CaCdSi (Cmcm)
functional: DFT-r2SCAN
density of states within about 0.4 eV of the Fermi level: 0.170 states/eV per atom
highest zone-centre vibration of the computed cell: 310.7 cm⁻¹

InBiS2 (C2/m), at 4 GPa
functional: optB88-vdW
density of states within about 0.4 eV of the Fermi level: 0.128 states/eV per atom

ordered ReS0.75Se1.25 (P3m1), on the lattice of W4S3Se5
functional: PBEsol+SOC
density of states within about 0.4 eV of the Fermi level: 0.846 states/eV per atom
largest spin moment on one atom: 0.037 μB

Sc3HfZr2Ru6 (Immm)
functional: DFT (LDA)
density of states within about 0.4 eV of the Fermi level: 0.545 states/eV per atom

CuAuMnGeSe4 (I-4)
functional: DFT-r2SCAN
density of states within about 0.4 eV of the Fermi level: 0.104 states/eV per atom
spin polarisation near the Fermi level: 35.22 %
highest zone-centre vibration of the computed cell: 250.7 cm⁻¹
largest spin moment on one atom: 4.427 μB

AlBiSe2 (C2/c), on the lattice of AlBiS2
functional: DFT-PBEsol
density of states within about 0.4 eV of the Fermi level: 0.120 states/eV per atom
highest zone-centre vibration of the computed cell: 423.8 cm⁻¹

La2Co2RhNi (C2/m)
functional: DFT-PBEsol
density of states within about 0.4 eV of the Fermi level: 0.983 states/eV per atom
spin polarisation near the Fermi level: -30.08 %
shear modulus (Hill average): 31.07 GPa
Young's modulus (Hill average): 85.98 GPa
highest zone-centre vibration of the computed cell: 237.3 cm⁻¹
largest spin moment on one atom: 0.647 μB

Cu3Sn2Pb (R32), on the lattice of Ir3Sn2Pb
functional: N12
remark: doubtful
density of states within about 0.4 eV of the Fermi level: 0.345 states/eV per atom

Pd2B (Pnnm)
functional: r2SCAN+SOC
density of states within about 0.4 eV of the Fermi level: 0.254 states/eV per atom

LaY2Cd3 (P-3m1)
functional: DFT (LDA)
density of states within about 0.4 eV of the Fermi level: 1.019 states/eV per atom

HfVGe (P4/nmm)
functional: vdW-DF2
density of states within about 0.4 eV of the Fermi level: 0.518 states/eV per atom

Nb2PtNi (Cmmm)
functional: DFT (LDA)
density of states within about 0.4 eV of the Fermi level: 0.735 states/eV per atom

Ir3WO8 (Immm)
functional: optB86b-vdW
density of states within about 0.4 eV of the Fermi level: 0.445 states/eV per atom
largest spin moment on one atom: 0.000 μB

Pt4S2Se5Te (P3m1), +1% biaxial strain in the (0001) plane
functional: sX-LDA
density of states within about 0.4 eV of the Fermi level: 0.240 states/eV per atom

GePb3C3Sn (Cm)
functional: r2SCAN+SOC
density of states within about 0.4 eV of the Fermi level: 0.074 states/eV per atom

RhMg (R-3m)
functional: DFT-PBEsol
density of states within about 0.4 eV of the Fermi level: 0.796 states/eV per atom
shear modulus (Hill average): 64.22 GPa
Young's modulus (Hill average): 165.3 GPa
elastic constant C11: 226.3 GPa
elastic constant C12: 88.02 GPa
elastic constant C13: 73.91 GPa

TiVS4 (P2/m)
functional: OFR2
density of states within about 0.4 eV of the Fermi level: 0.432 states/eV per atom
spin polarisation near the Fermi level: 66.41 %
largest spin moment on one atom: 1.056 μB

ordered Zr0.5Ti0.5 (P4/mmm)
functional: DFT (LDA)
density of states within about 0.4 eV of the Fermi level: 1.533 states/eV per atom
energy of mixing from Zr and Ti in the Fm-3m structure: 40.82 meV/atom

W2Ti2GeSi7 (P4mm)
functional: SOGGA11
density of states within about 0.4 eV of the Fermi level: 0.381 states/eV per atom

Y2Zr2ZnCd3 (I4mm)
functional: DFT-PBEsol
density of states within about 0.4 eV of the Fermi level: 0.888 states/eV per atom
shear modulus (Hill average): 28.73 GPa
Young's modulus (Hill average): 77.25 GPa
highest zone-centre vibration of the computed cell: 187.6 cm⁻¹
energy of mixing from YZrZn2 and YZrCd2 in the P4/mmm structure: 14.74 meV/atom
Poisson's ratio (Hill average): 0.344

AuInSn (Pmn2_1)
functional: LDA (VWN)
density of states within about 0.4 eV of the Fermi level: 0.427 states/eV per atom

Zr3NbPd8 (C2/m)
functional: DFT (LDA)
density of states within about 0.4 eV of the Fermi level: 0.534 states/eV per atom

ordered Zr0.5Ti0.5Zn5 (C2/m)
functional: r2SCAN+SOC
density of states within about 0.4 eV of the Fermi level: 0.396 states/eV per atom

PdAuCuIn (F222)
functional: DFT-r2SCAN
density of states within about 0.4 eV of the Fermi level: 0.336 states/eV per atom
highest zone-centre vibration of the computed cell: 188.9 cm⁻¹

Ir2SnGeSe8 (P-1)
functional: r2SCAN+D3(BJ)
density of states within about 0.4 eV of the Fermi level: 0.597 states/eV per atom
highest zone-centre vibration of the computed cell: 224.6 cm⁻¹

ZrNbN2 (P-6)
functional: WC
density of states within about 0.4 eV of the Fermi level: 0.428 states/eV per atom

Sn5GeSiC3 (Cm)
functional: LAK
density of states within about 0.4 eV of the Fermi level: 0.068 states/eV per atom

Pt3Sn2Pb (R32)
functional: r2SCAN+SOC
density of states within about 0.4 eV of the Fermi level: 0.386 states/eV per atom
energy of mixing from PtSn and PtPb in the P63/mmc structure: 3.931 meV/atom

Ir2AuZn3 (P4/mmm)
functional: HSEsol
density of states within about 0.4 eV of the Fermi level: 0.219 states/eV per atom

Pt3S2Se4 (Cm)
functional: rVV10
density of states within about 0.4 eV of the Fermi level: 0.244 states/eV per atom
shear modulus (Hill average): 32.04 GPa
Young's modulus (Hill average): 79.76 GPa
Poisson's ratio (Hill average): 0.245

NiRu3Cu8 (P-3m1)
functional: PBEsol+SOC
density of states within about 0.4 eV of the Fermi level: 0.749 states/eV per atom

Sn4PbGeSi2 (Cm)
functional: DFT-r2SCAN
density of states within about 0.4 eV of the Fermi level: 0.119 states/eV per atom
highest zone-centre vibration of the computed cell: 367.4 cm⁻¹
energy of mixing from Sn2GeSi and Sn2PbSi in the C2/m structure: 7.070 meV/atom